When Hg2Mg5ZnS4Te4 (P1) is calculated with HSEsol, the computed band gap is 1.24 eV. We ran GGA-PBEsol on orthorhombic ordered W0.75Mo0.25Si2 (No. 71) and found that its formation energy from the elements is -0.49 eV/atom. We ran DFT-LDA on the (110) surface of tetragonal CoNi2Al3 (No. 123) (6.0 Å film) and found that its computed band gap is 0.00 eV. We ran GGA-PBE on a two-dimensional crystal of HfZrS2Te2 and found that its length of lattice vector a is 3.806 Å, its lattice parameter b is 6.583 Å and its vertical distance between the top and bottom atoms is 3.255 Å. When Ir3Pd (Pm-3m) is calculated with PET-OMat-S (machine-learned potential), the Hill-averaged shear modulus GH is 125.9 GPa, the polycrystalline Young's modulus (Hill) is 329.3 GPa, the maximum zone-centre phonon frequency ω_max of the modelled cell is 201.3 cm-1, the ΔE_mix vs. Fm-3m Pd and Fm-3m Ir is 173.4 meV/atom, the νH is 0.308 and the aggregate compressional wave velocity VP is 4.848 km/s. We ran GGA-PBEsol on the (010) surface of orthorhombic Sc3InAlN5 (No. 44) (4.5 Å film) and found that its surface energy γ is 1.08 J m⁻². When a neutral As-on-Nb antisite (AsNb) in tetragonal niobium diarsenide (No. 139) (27-atom cell, Nb-rich) is calculated with PET-MAD-S 1.6 (machine-learned potential) (remark: doubtful: it includes the strain energy of another functional's geometry), the ΔEf is 4.40 eV. When a neutral Ru-site vacancy (VRu) in tetragonal RuRhAl (No. 107) (27-atom cell, from the pure elements) is calculated with PET-MAD-S 1.6 (machine-learned potential), the ΔEf is 0.86 eV. We ran GGA-PBEsol on rhombohedral ordered Mg0.5Zn0.5O (No. 160) and found that its incompressibility is 131 GPa. We ran GGA-PBE on tetragonal Fe2CoNi (No. 123) and found that its mean density of states in a window of roughly ±0.4 eV centred on EF is 1.059 states/eV per atom, its spin polarisation of the electronic states near the Fermi level is -69.05 % and its max. atomic spin moment ms is 2.721 μB. We ran rev-vdW-DF2 on the (100) surface of orthorhombic PtNi2Al3 (No. 65) (6.2 Å film) (remark: doubtful: it includes the strain energy of another functional's geometry) and found that its surface energy γ is 1.56 J m⁻². We ran GGA-PBE on PtPdAlZn (Fmmm) and found that its mean density of states in a window of roughly ±0.4 eV centred on EF is 0.305 states/eV per atom.